Simulation summary

According to r²SCAN, VCu5Au6 (space group Immm) has an electrons per atom (filled shells, V 3d) of 3.9, a band centre from the Fermi level (filled shells, V 3d) of -1.54 eV, an electrons per atom (filled shells, Cu 3d) of 9.8, a band centre from the Fermi level (filled shells, Cu 3d) of -2.54 eV, an electrons per atom (filled shells, Au 5d) of 9.7 and a band centre from the Fermi level (filled shells, Au 5d) of -4.90 eV.
At the r²SCAN level, Sc3Co2NiSn3 (space group P-62m) shows an electrons per atom (filled shells, Sc 3d) of 2.0, a band centre from the Fermi level (filled shells, Sc 3d) of -1.87 eV, an electrons per atom (filled shells, Co 3d) of 7.9, a band centre from the Fermi level (filled shells, Co 3d) of -1.60 eV, an electrons per atom (filled shells, Ni 3d) of 8.9 and a band centre from the Fermi level (filled shells, Ni 3d) of -2.12 eV.
At the r²SCAN level, La4CoGa12 (space group Im-3m) shows an electrons per atom (filled shells, La 5d) of 2.5, a band centre from the Fermi level (filled shells, La 5d) of -2.47 eV, an electrons per atom (filled shells, La 4f) of 0.2, a band centre from the Fermi level (filled shells, La 4f) of -1.44 eV, an electrons per atom (filled shells, Co 3d) of 7.9 and a band centre from the Fermi level (filled shells, Co 3d) of -1.49 eV.
According to r²SCAN, Sr2CaReO6 (space group P21/c) has an electrons per atom (filled shells, Re 5d) of 4.0, a band centre from the Fermi level (filled shells, Re 5d) of -6.34 eV, an electrons per atom (filled shells, O 2p) of 5.1 and a band centre from the Fermi level (filled shells, O 2p) of -4.34 eV.
At the r²SCAN+U level, TlFeP3O9 (space group P1) shows an electrons per atom (filled shells, Tl 6s) of 2.0, a band centre from the valence band top (filled shells, Tl 6s) of -3.90 eV, an electrons per atom (filled shells, Tl 6p) of 0.4, a band centre from the valence band top (filled shells, Tl 6p) of -5.61 eV, an electrons per atom (filled shells, Fe 3d) of 6.1 and a band centre from the valence band top (filled shells, Fe 3d) of -3.25 eV.
At the r²SCAN+rVV10 level, AgAuAl2Te4 (space group I-4) shows an electrons per atom (filled shells, Ag 4d) of 9.9, a band centre from the valence band top (filled shells, Ag 4d) of -3.96 eV, an electrons per atom (filled shells, Au 5d) of 9.8, a band centre from the valence band top (filled shells, Au 5d) of -3.57 eV, an electrons per atom (filled shells, Al 3p) of 1.8 and an electrons per atom (filled shells, Te 5s) of 1.7.
According to r²SCAN+rVV10, Y8RhGe3Te4 (space group R-3m) has an electrons per atom (filled shells, Y 4d) of 1.9, a band centre from the Fermi level (filled shells, Y 4d) of -2.70 eV, an electrons per atom (filled shells, Rh 4d) of 8.5, a band centre from the Fermi level (filled shells, Rh 4d) of -2.48 eV, an electrons per atom (filled shells, Ge 4s) of 1.4 and a band centre from the Fermi level (filled shells, Ge 4s) of -8.16 eV.
At the r²SCAN+rVV10 level, Cs2AgBaBr5 (space group Cmc21) shows an electrons per atom (filled shells, Cs 5p) of 6.0, a band centre from the valence band top (filled shells, Cs 5p) of -6.99 eV, an electrons per atom (filled shells, Ag 4d) of 9.9, a band centre from the valence band top (filled shells, Ag 4d) of -2.11 eV, an electrons per atom (filled shells, Ba 5p) of 6.0 and a band centre from the valence band top (filled shells, Ba 5p) of -11.94 eV.
According to r²SCAN+U, CsK2PuO5 (space group Immm) has an electrons per atom (filled shells, Pu 5f) of 4.8, a band centre from the valence band top (filled shells, Pu 5f) of -1.78 eV, an electrons per atom (filled shells, O 2p) of 4.6 and a band centre from the valence band top (filled shells, O 2p) of -1.89 eV.
At the r²SCAN+rVV10 level, AgRe2O8 (space group P-1) shows an electrons per atom (filled shells, Ag 4d) of 9.3, a band centre from the valence band top (filled shells, Ag 4d) of -2.76 eV, an electrons per atom (filled shells, Re 5d) of 3.9, a band centre from the valence band top (filled shells, Re 5d) of -4.92 eV, an electrons per atom (filled shells, O 2p) of 4.7 and a band centre from the valence band top (filled shells, O 2p) of -2.86 eV.
According to r²SCAN, HgSiF6 (space group R-3) has an electrons per atom (filled shells, Hg 5d) of 10, a band centre from the valence band top (filled shells, Hg 5d) of -3.13 eV, an electrons per atom (filled shells, Si 3p) of 0.6, a band centre from the valence band top (filled shells, Si 3p) of -4.55 eV, an electrons per atom (filled shells, F 2p) of 5.7 and a band centre from the valence band top (filled shells, F 2p) of -2.48 eV.
According to r²SCAN, YbHgSn (space group P63mc) has an electrons per atom (filled shells, Yb 5d) of 2.0, a band centre from the Fermi level (filled shells, Yb 5d) of -3.99 eV, an electrons per atom (filled shells, Yb 4f) of 13.8, a band centre from the Fermi level (filled shells, Yb 4f) of -0.40 eV, an electrons per atom (filled shells, Hg 5d) of 9.8 and a band centre from the Fermi level (filled shells, Hg 5d) of -8.32 eV.
According to r²SCAN, GaAl11 (space group P6/mmm) has an electrons per atom (filled shells, Ga 4s) of 1.3, a band centre from the Fermi level (filled shells, Ga 4s) of -5.04 eV, an electrons per atom (filled shells, Ga 4p) of 1.9, a band centre from the Fermi level (filled shells, Ga 4p) of -4.05 eV, an electrons per atom (filled shells, Al 3p) of 2.0 and a band centre from the Fermi level (filled shells, Al 3p) of -4.49 eV.
According to r²SCAN, EuIn (space group P4/mmm) has an electrons per atom (filled shells, In 5p) of 1.9 and a band centre from the Fermi level (filled shells, In 5p) of -1.47 eV.
At the r²SCAN level, Nb12PdIn3 (space group Pmmm) shows an electrons per atom (filled shells, Nb 4d) of 4.2, a band centre from the Fermi level (filled shells, Nb 4d) of -1.86 eV, an electrons per atom (filled shells, Pd 4d) of 9.0, a band centre from the Fermi level (filled shells, Pd 4d) of -4.04 eV, an electrons per atom (filled shells, In 5s) of 1.0 and a band centre from the Fermi level (filled shells, In 5s) of -6.57 eV.
At the r²SCAN level, RuRhAl2 (space group P4/mmm) shows an electrons per atom (filled shells, Ru 4d) of 7.7, a band centre from the Fermi level (filled shells, Ru 4d) of -2.13 eV, an electrons per atom (filled shells, Rh 4d) of 8.5, a band centre from the Fermi level (filled shells, Rh 4d) of -2.86 eV, an electrons per atom (filled shells, Al 3p) of 2.0 and a band centre from the Fermi level (filled shells, Al 3p) of -3.94 eV.
According to r²SCAN, PdGeTeO6 (space group P-31c) has an electrons per atom (filled shells, Pd 4d) of 8.4, a band centre from the valence band top (filled shells, Pd 4d) of -1.71 eV, an electrons per atom (filled shells, Ge 4s) of 0.6, a band centre from the valence band top (filled shells, Ge 4s) of -8.42 eV, an electrons per atom (filled shells, Ge 4p) of 0.9 and a band centre from the valence band top (filled shells, Ge 4p) of -5.42 eV.
According to r²SCAN+rVV10, LaCu2Sb2O4S2 (space group I4/mmm) has an electrons per atom (filled shells, La 5d) of 1.1, a band centre from the Fermi level (filled shells, La 5d) of -4.75 eV, an electrons per atom (filled shells, La 4f) of 0.2, a band centre from the Fermi level (filled shells, La 4f) of -3.44 eV, an electrons per atom (filled shells, Cu 3d) of 9.6 and a band centre from the Fermi level (filled shells, Cu 3d) of -2.38 eV.
At the r²SCAN level, YUPt6 (space group P4/mmm) shows an electrons per atom (filled shells, Y 4d) of 2.1, a band centre from the Fermi level (filled shells, Y 4d) of -3.51 eV, an electrons per atom (filled shells, U 6d) of 3.0, a band centre from the Fermi level (filled shells, U 6d) of -4.12 eV, an electrons per atom (filled shells, U 5f) of 2.8 and a band centre from the Fermi level (filled shells, U 5f) of -1.50 eV.
At the r²SCAN level, CaPtZn2Si (space group Imm2) shows an electrons per atom (filled shells, Pt 5d) of 9.2, a band centre from the Fermi level (filled shells, Pt 5d) of -3.68 eV, an electrons per atom (filled shells, Zn 3d) of 10, a band centre from the Fermi level (filled shells, Zn 3d) of -7.58 eV, an electrons per atom (filled shells, Si 3p) of 3.7 and a band centre from the Fermi level (filled shells, Si 3p) of -3.34 eV.
At the r²SCAN+U level, PbCdMnF6 (space group P-31c) shows an electrons per atom (filled shells, Pb 6s) of 1.9, a band centre from the valence band top (filled shells, Pb 6s) of -5.81 eV, an electrons per atom (filled shells, Pb 6p) of 0.6, a band centre from the valence band top (filled shells, Pb 6p) of -4.79 eV, an electrons per atom (filled shells, Cd 4d) of 10 and a band centre from the valence band top (filled shells, Cd 4d) of -7.20 eV.
At the r²SCAN+rVV10 level, Na2Sc2PaSe6 (space group C2/m) shows an electrons per atom (filled shells, Sc 3d) of 1.6, an electrons per atom (filled shells, Pa 6d) of 2.5, an electrons per atom (filled shells, Pa 5f) of 1.8, a band centre from the valence band top (filled shells, Pa 5f) of -1.13 eV, an electrons per atom (filled shells, Se 4p) of 4.7 and a band centre from the valence band top (filled shells, Se 4p) of -3.31 eV.
At the r²SCAN level, Ag5ZnGa2 (space group Pbam) shows an electrons per atom (filled shells, Ag 4d) of 9.8, a band centre from the Fermi level (filled shells, Ag 4d) of -5.24 eV, an electrons per atom (filled shells, Zn 3d) of 10, a band centre from the Fermi level (filled shells, Zn 3d) of -7.80 eV, an electrons per atom (filled shells, Ga 4s) of 1.5 and a band centre from the Fermi level (filled shells, Ga 4s) of -6.44 eV.
According to r²SCAN+rVV10, Ag2BrClF (space group C2/m) has an electrons per atom (filled shells, F 2p) of 5.7 and a band centre from the Fermi level (filled shells, F 2p) of -3.85 eV.
At the r²SCAN level, YCoSn (space group C2/m) shows an electrons per atom (filled shells, Sn 5p) of 3.0 and a band centre from the Fermi level (filled shells, Sn 5p) of -3.05 eV.
According to r²SCAN, LaPdSn3 (space group Cmmm) has an electrons per atom (filled shells, Sn 5s) of 1.4, a band centre from the Fermi level (filled shells, Sn 5s) of -7.69 eV, an electrons per atom (filled shells, Sn 5p) of 2.6 and a band centre from the Fermi level (filled shells, Sn 5p) of -2.96 eV.
At the r²SCAN+U level, Pu2ClF4 (space group R-3m) shows an electrons per atom (filled shells, Pu 6d) of 0.8, a band centre from the Fermi level (filled shells, Pu 6d) of -7.90 eV, an electrons per atom (filled shells, Pu 5f) of 5.6, a band centre from the Fermi level (filled shells, Pu 5f) of -1.40 eV, an electrons per atom (filled shells, Cl 3p) of 5.4 and a band centre from the Fermi level (filled shells, Cl 3p) of -5.87 eV.
According to r²SCAN, Hf4GaGe7 (space group I-4m2) has an electrons per atom (filled shells, Ge 4s) of 1.3, a band centre from the Fermi level (filled shells, Ge 4s) of -9.10 eV, an electrons per atom (filled shells, Ge 4p) of 2.7 and a band centre from the Fermi level (filled shells, Ge 4p) of -3.86 eV.
At the r²SCAN level, Ba2SrAg (space group Cmcm) shows an electrons per atom (filled shells, Ba 5p) of 6.0, a band centre from the Fermi level (filled shells, Ba 5p) of -14.65 eV, an electrons per atom (filled shells, Ag 4d) of 9.9 and a band centre from the Fermi level (filled shells, Ag 4d) of -4.93 eV.
At the r²SCAN level, Ba2AuGa3Ge4 (space group P-4m2) shows an electrons per atom (filled shells, Ba 5p) of 5.9, a band centre from the Fermi level (filled shells, Ba 5p) of -13.88 eV, an electrons per atom (filled shells, Au 5d) of 9.7, a band centre from the Fermi level (filled shells, Au 5d) of -4.76 eV, an electrons per atom (filled shells, Ga 4s) of 1.2 and a band centre from the Fermi level (filled shells, Ga 4s) of -6.68 eV.
At the r²SCAN level, YbSb2S4 (space group Pnma) shows an electrons per atom (filled shells, S 3p) of 4.6 and a band centre from the Fermi level (filled shells, S 3p) of -3.06 eV.
At the r²SCAN level, CsAu (space group Cmcm) shows an electrons per atom (filled shells, Cs 5p) of 6.0, a band centre from the valence band top (filled shells, Cs 5p) of -9.66 eV, an electrons per atom (filled shells, Au 5d) of 9.9 and a band centre from the valence band top (filled shells, Au 5d) of -3.23 eV.